DFT results

According to r²SCAN, SnInPt4Ba2 (space group P-3m1) has a ρλ along the worst axis of 196 ×10⁻¹⁶ Ω m². At the r²SCAN+U level, IrMn2O6 (space group Pnnm) shows a ρλ along the worst axis of 743 ×10⁻¹⁶ Ω m² and a transport spin polarisation of 99 %. At the r²SCAN level, In2Ag5Ba (space group Immm) shows a ρλ along the worst axis of 19.7 ×10⁻¹⁶ Ω m². According to r²SCAN, Al3Au4Hf (space group R-3m) has a ρλ along the worst axis of 18.7 ×10⁻¹⁶ Ω m². At the r²SCAN level, Pd3InAl2 (space group P4/mmm) shows a ρλ along the worst axis of 18.3 ×10⁻¹⁶ Ω m². According to r²SCAN, TaVPd (space group P4/nmm) has a ρλ along the worst axis of 15.2 ×10⁻¹⁶ Ω m². At the r²SCAN level, CePt5 (space group P6/mmm) shows a ρλ along the worst axis of 14.3 ×10⁻¹⁶ Ω m². According to r²SCAN, Zn2Na4GeSi (space group Amm2) has a ρλ along the worst axis of 594 ×10⁻¹⁶ Ω m². At the r²SCAN+rVV10 level, Tl3USe3 (space group P21/m) shows a ρλ along the worst axis of 175 ×10⁻¹⁶ Ω m² and a transport spin polarisation of 18 %. According to r²SCAN, Cu12Hf (space group I4/mmm) has a ρλ along the worst axis of 17.3 ×10⁻¹⁶ Ω m². At the r²SCAN level, In3AuPd4 (space group P4/mmm) shows a ρλ along the worst axis of 11.6 ×10⁻¹⁶ Ω m². At the r²SCAN level, PdBaSi2 (space group Pmmn) shows a ρλ along the worst axis of 251 ×10⁻¹⁶ Ω m². According to r²SCAN, Ga2NiHo (space group Cmcm) has a ρλ along the worst axis of 23.3 ×10⁻¹⁶ Ω m². At the r²SCAN level, Ca2Cu3ZnP4 (space group P-4m2) shows a ρλ along the worst axis of 324 ×10⁻¹⁶ Ω m². According to r²SCAN, Cu3Pd2Y2 (space group C2/m) has a ρλ along the worst axis of 24.2 ×10⁻¹⁶ Ω m². According to r²SCAN, PbTh2C (space group R-3m) has a ρλ along the worst axis of 44.2 ×10⁻¹⁶ Ω m². At the r²SCAN level, VNi4Pd3 (space group I4/mmm) shows a ρλ along the worst axis of 15.2 ×10⁻¹⁶ Ω m² and a transport spin polarisation of 7 %. According to r²SCAN, Ni2Sc3Ge4 (space group C2/m) has a ρλ along the worst axis of 49.5 ×10⁻¹⁶ Ω m². According to r²SCAN, Ga2PtIrCa (space group P4/nmm) has a ρλ along the worst axis of 22.0 ×10⁻¹⁶ Ω m². According to r²SCAN, Al2AuTi5 (space group I4/mmm) has a ρλ along the worst axis of 69.3 ×10⁻¹⁶ Ω m². According to r²SCAN, Sn5Sc (space group Cmmm) has a ρλ along the worst axis of 12.3 ×10⁻¹⁶ Ω m². According to r²SCAN, Al4GaAu3Y2 (space group P-4m2) has a ρλ along the worst axis of 24.3 ×10⁻¹⁶ Ω m². According to r²SCAN, Al3CuY2 (space group P6_3/mmc) has a ρλ along the worst axis of 17.9 ×10⁻¹⁶ Ω m². At the r²SCAN level, CoMnCaAs2 (space group Cm) shows a ρλ along the worst axis of 94.8 ×10⁻¹⁶ Ω m². At the r²SCAN level, In9Au2Ca3 (space group Immm) shows a ρλ along the worst axis of 28.7 ×10⁻¹⁶ Ω m². According to r²SCAN, Pd7Ge2Bi (space group I4/mmm) has a ρλ along the worst axis of 16.6 ×10⁻¹⁶ Ω m². According to r²SCAN, InNi2Sc (space group Pmma) has a ρλ along the worst axis of 16.6 ×10⁻¹⁶ Ω m². At the r²SCAN level, Pt6Fe5Mo (space group Immm) shows a ρλ along the worst axis of 15.7 ×10⁻¹⁶ Ω m² and a transport spin polarisation of 2 %. According to r²SCAN, Cu6Zn (space group R-3) has a ρλ along the worst axis of 7.46 ×10⁻¹⁶ Ω m². At the r²SCAN level, BiSn3Ir4Sr2 (space group P-4m2) shows a ρλ along the worst axis of 53.7 ×10⁻¹⁶ Ω m². According to r²SCAN, Ga2AgSc (space group P4/mmm) has a ρλ along the worst axis of 11.4 ×10⁻¹⁶ Ω m². At the r²SCAN level, PtIr3La2Sb4 (space group P-4m2) shows a ρλ along the worst axis of 31.3 ×10⁻¹⁶ Ω m².